Simulation summary

| Crystal | Case | Theory | Remark | Outward translational energy of desorbed CH3 (estimated, 4.817 eV recoil) [eV] | Outward translational energy of desorbed CH3 (estimated, 6.59 eV recoil) [eV] |
|---|---|---|---|---|---|
| α-cristobalite SiO2(101) with 4.9 Si-CH3 per nm² | recoil ejection of CH3 from the surface, whole CH3 group kicked along the outward surface normal, 1 C–Si bond to the surface, group's C atom 0.70 Å below the topmost atom, 1.63 nm² cell, 0 K | r2SCAN molecular dynamics | not checked against measurements | 0.03 | 1.98 |